Simulation summary

| Crystal | Space group | Method | Result |
|---|---|---|---|
| HfCoRhPt | Pmmm | r²SCAN | first-neighbor distance r(Co–Rh) 2.74 angstrom; first-neighbor distance r(Hf–Pt) 2.74 angstrom |
| Rb₂UO₂Cl₄ | C2/m | r2SCAN+rVV10 | mean Bader basin volume V_Bader of Rb 27.2 Å³; mean Bader basin volume V_Bader of U 16.1 Å³; mean Bader basin volume V_Bader of O 18.1 Å³; mean Bader basin volume V_Bader of Cl 31.2 Å³ |